We ran DFT (PBEsol) on AlTiW [Fmm2] (-0.8% uniaxial strain along [010]) and found that its volume per atom is 16 Å^3/atom.
We ran MACE-MPA-0 (machine-learned potential) on CNTaV [Pmm2] (-1.5% uniaxial strain along [100]) and found that its volume per atom is 10 Å^3/atom.